{"formula": "B1-phase GaN with Zr occupying 12.5% of the cation sites and 4.17% of the cation sites vacant for charge compensation", "case": "relaxed lattice parameters and positions (zero stress), one Ga40Zr6N48 SQS, no configurational averaging", "xc": "r2SCAN+rVV10", "remark": "the same calculation in HSE06 missed its lab check", "computed band gap (counting any defect levels) [eV]": 2.16}
{"formula": "H2O adsorbed on the Al-terminated Al3Ti(110) surface", "xc": "r2SCAN+rVV10//rev-vdW-DF2", "remark": "the same calculation in rev-vdW-DF2 missed its lab check", "adsorption energy (negative if bound) [eV]": -0.59}
{"formula": "the aqueous cleavage of the Si-O bond of Si(OPO(OH)2)(OSiH3)2-OSiH3 (a cluster model of SiO2) by water (helped by H3PO4)", "case": "3 further explicit waters, etchant at 1 mol/L, associative path", "xc": "LC-ωPBE-D3(BJ)/SMD//B3LYP-D4", "remark": "this method missed its lab check; in ωB97M-V/SMD it lies below a neighboring minimum, so is no barrier from that side", "Gibbs energy of the third transition state relative to the separated reactants (Si-O breaks, 25 °C) [kJ/mol]": 30.9}
{"formula": "Cd/1H-WSe2 free-standing monolayer with one Se2 double vacancy, both Se atoms of a column removed (one Cd atom)", "xc": "rev-vdW-DF2 on r2SCAN+rVV10 geometries", "remark": "not checked against measurements", "barrier to pass through the sheet from where it lands [eV]": 3.19}